## Ag in place of one Si atom 5.1 Å below the Si-terminated C49-TiSi2(021) surface, axes a < c < b
rev-vdW-DF2 results
remark: the real surface would probably be partly covered by its own adatoms
h_Ag above the clean-surface top atomic plane: -5.11 angstrom
deviation of the silver atom from the regular lattice position: 0.04 angstrom
Ag–Si nearest-neighbour distance: 2.55 angstrom
Ag–Ti nearest-neighbour distance: 2.74 angstrom
atoms-in-molecules (AIM) charge of silver: -0.61 e
maximum relaxation distance of any host atom: 0.14 angstrom